| Crystal | Case | Functional | Remark | Result |
|---|---|---|---|---|
| the reaction SiH2OCH3* → CH3O* + SiH2* on Si-terminated HfSi(210) (axes b < c < a) | - | harmonic transition-state theory on r2SCAN+rVV10//rev-vdW-DF2 | the same calculation in rev-vdW-DF2 missed its lab check on barriers | 200 °C forward rate constant, log10(k/s⁻¹) 6.7; 300 °C forward rate constant, log10(k/s⁻¹) 7.9; 400 °C forward rate constant, log10(k/s⁻¹) 8.8; log10 of the reverse reaction rate per site in s⁻¹ at unit coverages and 300 °C 6.5 |
| N<sub>2</sub>O* decomposition to NO* + N* over Ir(111) in the presence of coadsorbed ethylcyclopentadienyl (EtCp) at 1.9 nm⁻² | surface cell area 1.61 nm² | harmonic transition-state theory on RPBE//rev-vdW-DF2 | the reactant is unbound in this method, so this means little | 200 °C forward rate constant, log10(k/s⁻¹) 6.0; 300 °C forward rate constant, log10(k/s⁻¹) 7.3; 400 °C forward rate constant, log10(k/s⁻¹) 8.2 |